Computed values

compound & symmetry & case & functional & result \\
\hline
Mo₄SeS₃Te₄ & - & two-dimensional structure & rSCAN & calculated band gap 1.32 eV \\
hexagonal BN & P6̄m2 & two-dimensional structure, 3 layers thick & r²SCAN & ionization potential 6.01 eV \\
MgCdZnO3 & P3m1 & neutral Zn vacancy, 24-atom cell & AM05 & net spin moment of the cell 2 μB; largest spin moment on one atom 0.420 μB \\
trigonal MoP & P3m1 & neutral point defect V_P, supercell size: 36 atoms, chemical potential limit: P-rich & SevenNet-l3i5 (machine-learned potential) & formation energy 2.30 eV \\